Computed values

Formula & Space group & Case & Functional & Cell volume per atom [Å3/atom] \\
\hline
magnesium vanadium fluoride (MgVF₆) & C2/m & (100)-plane biaxial strain: -2% & HSE06 & 14 \\